Calculated properties

[r2SCAN meta-GGA] Mo (Im-3m, No. 229), fluorine at an interstitial site (F_{i}), 1 bar F2 atmosphere, in the absence of compound formation (remark: not checked against measurements): common logarithm of the equilibrium F-to-host atom ratio in solid solution at 100 °C = -23.7, common logarithm of the equilibrium F-to-host atom ratio in solid solution at 400 °C = -14.9, common logarithm of the equilibrium F-to-host atom ratio in solid solution at 800 °C = -10.7
[r2SCAN meta-GGA] ScAl (Pm-3m, No. 221), fluorine at an interstitial site (F_{i}), HF/H2 atmosphere at 1 bar per gas, in the absence of compound formation (remark: not checked against measurements): common logarithm of the equilibrium F-to-host atom ratio in solid solution at 800 °C = -2.0
[PBEsol on rescaled r2SCAN geometries] Ir (Fm-3m), interstitial F, under 1 bar each of HF and H2, if no compound forms (remark: not checked against measurements): common logarithm of the equilibrium F-to-host atom ratio in solid solution at 100 °C = -104.3, common logarithm of the equilibrium F-to-host atom ratio in solid solution at 400 °C = -60.0, common logarithm of the equilibrium F-to-host atom ratio in solid solution at 800 °C = -39.3
[r2SCAN+rVV10 on rescaled r2SCAN geometries] TaN (P-62m, No. 189), fluorine at an interstitial site (F_{i}), HF/H2 atmosphere at 1 bar per gas, in the absence of compound formation (remark: not checked against measurements): common logarithm of the equilibrium F-to-host atom ratio in solid solution at 100 °C = -25.9, common logarithm of the equilibrium F-to-host atom ratio in solid solution at 400 °C = -16.8, common logarithm of the equilibrium F-to-host atom ratio in solid solution at 800 °C = -12.5
[r2SCAN+rVV10 on rescaled r2SCAN geometries] Rh (Fm-3m), interstitial F, under 1 bar of F2, if no compound forms (remark: not checked against measurements): common logarithm of the equilibrium F-to-host atom ratio in solid solution at 100 °C = -37.6, common logarithm of the equilibrium F-to-host atom ratio in solid solution at 400 °C = -22.8, common logarithm of the equilibrium F-to-host atom ratio in solid solution at 800 °C = -15.9
[RPBE on rescaled r2SCAN geometries] HfN (Fm-3m, No. 225), fluorine at an interstitial site (F_{i}), 1 bar F2 atmosphere, in the absence of compound formation (remark: not checked against measurements): common logarithm of the equilibrium F-to-host atom ratio in solid solution at 100 °C = -15.0, common logarithm of the equilibrium F-to-host atom ratio in solid solution at 400 °C = -10.5, common logarithm of the equilibrium F-to-host atom ratio in solid solution at 800 °C = -8.4
[r2SCAN meta-GGA] IrAl (Pm-3m), interstitial F, under 1 bar each of HF and H2, if no compound forms (remark: not checked against measurements; the real crystal is probably full of vacancies, unlike this ideal one): common logarithm of the equilibrium F-to-host atom ratio in solid solution at 100 °C = -68.1, common logarithm of the equilibrium F-to-host atom ratio in solid solution at 400 °C = -39.5, common logarithm of the equilibrium F-to-host atom ratio in solid solution at 800 °C = -26.2
[RPBE on rescaled r2SCAN geometries] Al (Fm-3m), F trapped at a vacancy, vacancies in equilibrium, under 1 bar each of HF and H2, if no compound forms (remark: not checked against measurements): common logarithm of the equilibrium F-to-host atom ratio in solid solution at 100 °C = -10.5, common logarithm of the equilibrium F-to-host atom ratio in solid solution at 400 °C = -7.4, common logarithm of the equilibrium F-to-host atom ratio in solid solution at 800 °C = -5.8
[r2SCAN meta-GGA] TaSi2 (P6222), interstitial F, under 1 bar of F2, if no compound forms (remark: not checked against measurements): common logarithm of the equilibrium F-to-host atom ratio in solid solution at 100 °C = -17.1, common logarithm of the equilibrium F-to-host atom ratio in solid solution at 400 °C = -11.4, common logarithm of the equilibrium F-to-host atom ratio in solid solution at 800 °C = -8.6
[PBEsol on rescaled RPBE geometries] Ni (Fm-3m, No. 225), F bound to a monovacancy, ferromagnetic phase, vacancy content at equilibrium, exposed to 1 bar of HF and 1 bar of H2, barring compound precipitation (remark: not checked against measurements): common logarithm of the equilibrium F-to-host atom ratio in solid solution at 100 °C = -48.7, common logarithm of the equilibrium F-to-host atom ratio in solid solution at 400 °C = -28.2, common logarithm of the equilibrium F-to-host atom ratio in solid solution at 800 °C = -18.6
[PBEsol on rescaled r2SCAN geometries] TiAl (P4/mmm, No. 123), fluorine at an interstitial site (F_{i}), HF/H2 atmosphere at 1 bar per gas, in the absence of compound formation (remark: not checked against measurements; run without spin, though r2SCAN would give the crystal moments): common logarithm of the equilibrium F-to-host atom ratio in solid solution at 100 °C = -16.2, common logarithm of the equilibrium F-to-host atom ratio in solid solution at 400 °C = -11.1, common logarithm of the equilibrium F-to-host atom ratio in solid solution at 800 °C = -8.6
[RPBE on rescaled r2SCAN geometries] Ti2N (P42/mnm, No. 136), fluorine at an interstitial site (F_{i}), HF/H2 atmosphere at 1 bar per gas, in the absence of compound formation (remark: not checked against measurements): common logarithm of the equilibrium F-to-host atom ratio in solid solution at 100 °C = -12.6, common logarithm of the equilibrium F-to-host atom ratio in solid solution at 400 °C = -9.0, common logarithm of the equilibrium F-to-host atom ratio in solid solution at 800 °C = -7.2
[RPBE on rescaled r2SCAN geometries] Ta2N (P-31m), interstitial F, under 1 bar each of HF and H2, if no compound forms (remark: not checked against measurements): common logarithm of the equilibrium F-to-host atom ratio in solid solution at 100 °C = -45.4, common logarithm of the equilibrium F-to-host atom ratio in solid solution at 400 °C = -27.5, common logarithm of the equilibrium F-to-host atom ratio in solid solution at 800 °C = -19.1
[RPBE on rescaled r2SCAN geometries] Mo3Al (Pm-3n), interstitial F, under 1 bar each of HF and H2, if no compound forms (remark: not checked against measurements): common logarithm of the equilibrium F-to-host atom ratio in solid solution at 100 °C = -62.0, common logarithm of the equilibrium F-to-host atom ratio in solid solution at 400 °C = -36.3, common logarithm of the equilibrium F-to-host atom ratio in solid solution at 800 °C = -24.3
[RPBE on rescaled r2SCAN geometries] NiAl (Pm-3m, No. 221), fluorine at an interstitial site (F_{i}), 1 bar F2 atmosphere, in the absence of compound formation (remark: not checked against measurements): common logarithm of the equilibrium F-to-host atom ratio in solid solution at 100 °C = -9.2, common logarithm of the equilibrium F-to-host atom ratio in solid solution at 400 °C = -6.7, common logarithm of the equilibrium F-to-host atom ratio in solid solution at 800 °C = -5.4
[r2SCAN+rVV10 on rescaled r2SCAN geometries] Ru (P63/mmc), interstitial F, under 1 bar each of HF and H2, if no compound forms (remark: not checked against measurements): common logarithm of the equilibrium F-to-host atom ratio in solid solution at 100 °C = -84.8, common logarithm of the equilibrium F-to-host atom ratio in solid solution at 400 °C = -49.2, common logarithm of the equilibrium F-to-host atom ratio in solid solution at 800 °C = -32.6